First-principles data

We ran r2SCAN molecular dynamics on a knocked-on silicon atom in silicon dioxide (α-quartz structure, bonded to 4 O, 180-atom cell at 0 K, kicked about 3° off the line of one of its bonds, away from that neighbour, 66° from pointing at a bonded neighbour, 68° from the c axis, on a line that passes 1.4 Å from the Si atom 4.7 Å ahead, one trajectory after a recoil of 39.1 eV) and found that its instantaneous KE of the primary recoil (t = 414.77 fs) is 0.22 eV. When a knocked-on carbon atom in silicon carbide [P6₃mc] (single 42.8 eV recoil event, 4H structure, one of the nonequivalent lattice sites, 4-fold coordinated by Si, 192-atom simulation cell, T = 0 K, initial velocity ~3° from directly toward a bonded atom, at 3° to a nearest-neighbor direction and 68° to the c-axis, aimed 0.1 Å wide of the Si atom 1.9 Å ahead) is calculated with r2SCAN molecular dynamics, the instantaneous KE of the primary recoil (t = 2.15 fs) is 35.06 eV, the instantaneous KE of the primary recoil (t = 3.47 fs) is 16.20 eV, the instantaneous KE of the primary recoil (t = 5.03 fs) is 0.38 eV, the instantaneous KE of the primary recoil (t = 7.04 fs) is 7.65 eV, the instantaneous KE of the primary recoil (t = 11.04 fs) is 12.09 eV and the instantaneous KE of the primary recoil (t = 15.87 fs) is 11.08 eV. When a recoiling Al atom in Al2O3 (corundum structure, bonded to 6 O, 190-atom cell at 0 K, kicked about 3° off [10-10], 37° from pointing at a bonded neighbour, on a line that passes 0.6 Å from the Al atom 2.7 Å ahead, one trajectory after a recoil of 88.7 eV) is calculated with r2SCAN molecular dynamics, the instantaneous KE of the primary recoil (t = 3.13 fs) is 79.11 eV, the instantaneous KE of the primary recoil (t = 4.98 fs) is 64.99 eV, the instantaneous KE of the primary recoil (t = 7.53 fs) is 45.23 eV, the instantaneous KE of the primary recoil (t = 10.54 fs) is 22.84 eV, the instantaneous KE of the primary recoil (t = 16.41 fs) is 1.78 eV and the instantaneous KE of the primary recoil (t = 24.19 fs) is 0.14 eV. We ran r2SCAN molecular dynamics on a recoiling Mg atom in MgO [Fm-3m] (bonded to 6 O, 184-atom cell at 0 K, kicked about 3° off [211], 37° from pointing at a bonded neighbour, on a line that passes 1.1 Å from the O atom 3.5 Å ahead, one trajectory after a recoil of 56.3 eV) and found that its instantaneous KE of the primary recoil (t = 3.19 fs) is 53.08 eV, its instantaneous KE of the primary recoil (t = 4.81 fs) is 48.53 eV, its instantaneous KE of the primary recoil (t = 7.05 fs) is 41.82 eV, its instantaneous KE of the primary recoil (t = 10.08 fs) is 36.33 eV, its instantaneous KE of the primary recoil (t = 15.51 fs) is 10.47 eV and its instantaneous KE of the primary recoil (t = 22.87 fs) is 3.83 eV. When a recoiling Si atom in Si [Fd-3m] (bonded to 4 Si, 144-atom cell at 0 K, kicked along [0.78 0.26 1], 25° from pointing at a bonded neighbour, on a line that passes 0.9 Å from the Si atom 3.7 Å ahead, one trajectory after a recoil of 20.6 eV) is calculated with r2SCAN molecular dynamics, the instantaneous KE of the primary recoil (t = 37.51 fs) is 3.54 eV, the instantaneous KE of the primary recoil (t = 55.03 fs) is 0.96 eV and the instantaneous KE of the primary recoil (t = 81.7 fs) is 0.08 eV. We ran r2SCAN molecular dynamics on a knocked-on nitrogen atom in silicon nitride (beta-Si₃N₄, struck atom on a threefold rotation axis, 3 bonds to Si, box of 182 atoms at 0 K, initial kinetic energy 17.2 eV directed at approx. 3° to [0001], 87° from the vector to a bonded atom, N atom 2.9 Å ahead and 0.1 Å off the recoil line, single simulation) and found that its instantaneous KE of the primary recoil (t = 2.94 fs) is 16.08 eV, its instantaneous KE of the primary recoil (t = 3.7 fs) is 15.41 eV, its instantaneous KE of the primary recoil (t = 5.27 fs) is 13.57 eV, its instantaneous KE of the primary recoil (t = 7.85 fs) is 10.12 eV, its instantaneous KE of the primary recoil (t = 11.98 fs) is 6.76 eV and its instantaneous KE of the primary recoil (t = 17.49 fs) is 1.38 eV. When a knocked-on germanium atom in ordered Si₀.₅Ge₀.₅ [F4̄3m] (E_PKA = 11.9 eV, single run, coordination 4 Si, 144-atom box, 0 K, recoil angle ≈3° to [1̄1̄1̄] and 3° to a PKA-to-neighbor bond vector, impact parameter b = 0.1 Å for Si 2.4 Å ahead) is calculated with r2SCAN molecular dynamics, the instantaneous KE of the primary recoil (t = 7.07 fs) is 10.49 eV, the instantaneous KE of the primary recoil (t = 9.2 fs) is 9.36 eV, the instantaneous KE of the primary recoil (t = 13.92 fs) is 5.98 eV, the instantaneous KE of the primary recoil (t = 19.23 fs) is 2.75 eV, the instantaneous KE of the primary recoil (t = 26.51 fs) is 1.00 eV and the instantaneous KE of the primary recoil (t = 40.28 fs) is 0.31 eV. We ran r2SCAN molecular dynamics on a recoiling N atom in AlN [P63mc] (wurtzite structure, bonded to 4 Al, 192-atom cell at 0 K, kicked along [0.19 0.81 -1 0.17], 14° from pointing at a bonded neighbour, on a line that passes 0.4 Å from the Al atom 1.8 Å ahead, one trajectory after a recoil of 61.6 eV) and found that its instantaneous KE of the primary recoil (t = 2.32 fs) is 50.46 eV, its instantaneous KE of the primary recoil (t = 3.52 fs) is 28.45 eV, its instantaneous KE of the primary recoil (t = 5.47 fs) is 11.74 eV, its instantaneous KE of the primary recoil (t = 8.27 fs) is 18.16 eV, its instantaneous KE of the primary recoil (t = 11.83 fs) is 16.09 eV and its instantaneous KE of the primary recoil (t = 17.12 fs) is 13.32 eV. We ran r2SCAN molecular dynamics on a knocked-on oxygen atom in hafnia (monoclinic baddeleyite structure, axes a < b < c, β = 99°, bonded to 4 Hf, 192-atom cell at 0 K, kicked along [0.17 -1 0.28], 30° from pointing at a bonded neighbour, on a line that passes 1.1 Å from the Hf atom 1.9 Å ahead, one trajectory after a recoil of 35.7 eV) and found that its instantaneous KE of the primary recoil (t = 315.08 fs) is 0.14 eV and its instantaneous KE of the primary recoil (t = 468.82 fs) is 0.09 eV.